Calculations on cubic SiGe7 in P-43m, #215 with DFT (LDA) yield a V/N of 22 Å³/atom.

With DFT-PBEsol, we obtain for a neutral Zr-on-Hf antisite (Zr_Hf) in rhombohedral HfZr3N4 (hafnium zirconium nitride) in R-3m, #166 (32-atom cell) a mean outward displacement of first-shell atoms from the defect site of 0.031 angstrom and a maximum host-atom displacement Δr_max of 0.031 angstrom.

Calculations on a sheet of Bi3Sb2AsSe3Te6 with PET-OMAD-S (machine-learned potential) yield a mixing energy relative to isostructural BiSbSeTe2 and BiAsSeTe2 sheets of 7.848 meV per atom.

Calculations on the cubic thorium hexaboride(311) surface in Pm-3m, #221 (6.2 Å film) with SevenNet-0 (machine-learned potential) yield a surface energy of 1.5 J m⁻².

With DFT (LDA), we obtain for orthorhombic Fe3CoB2 (iron cobalt boride) in Fmm2, #42 an electronic density of states near the Fermi level (within about 0.2 eV) of 0.787 states/eV per atom, a spin polarization ratio near the Fermi energy of -1.33 % and a maximum local spin moment of 1.604 μ_B.

With DFT-PBEsol, we obtain for a (010)-oriented film of TiPtSi2 (titanium platinum silicide) (about 9 Å thick (on the ordered crystal's own axes)) an electronic density of states near the Fermi level (within about 0.2 eV) of 0.588 states/eV per atom.

Calculations on Ag substituting for Hg (site 1 of 2) in CdHg2S3 in P3m1 (1 in 8) with DFT-PBEsol yield a computed gap between the highest occupied and lowest unoccupied levels of 0.000 eV.

With DFT-PBE, we obtain for α-cristobalite silicon dioxide a computed largest spacing between adjacent energy levels near the Fermi level of 5.459 eV and a computed gap between the highest occupied and lowest unoccupied levels of 5.459 eV. As measured, SiO2 (phase not stated) has a band gap of 9.0 eV (300 K).

Calculations on Zn2Ni2TiSiO8 in Imm2 with DFT-PBEsol yield a density of 5.409 g/cm³, a mean nearest-neighbour distance of 1.828 angstrom, a cell parameter a of 5.794 angstrom, a b-axis length of 5.823 angstrom, a lattice parameter c of 8.226 angstrom and an average distance from Ni to its 6 nearest neighbors of 2.059 angstrom.

With DFT-PBEsol, we obtain for orthorhombic Al2AsP in Pmc21, #26 a cell parameter a of 3.934 angstrom, a b-axis length of 6.813 angstrom, a lattice parameter c of 6.460 angstrom, a density of 3.066 g/cm³, a mean nearest-neighbour distance of 2.391 angstrom and a closest atom–atom distance of 2.369 angstrom.

Calculations on the rhombohedral Ag2BrI(11-20) surface in R3m, #160 (6.7 Å film) with HSE06@PBE yield an ionization energy of 6.6 eV.

With DFT-PBEsol, we obtain for cubic NbNiSi (niobium nickel silicide) in F-43m, #216 an electronic density of states near the Fermi level (within about 0.2 eV) of 0.919 states/eV per atom and an average electron speed at the Fermi level of 3.162 10⁵ m/s.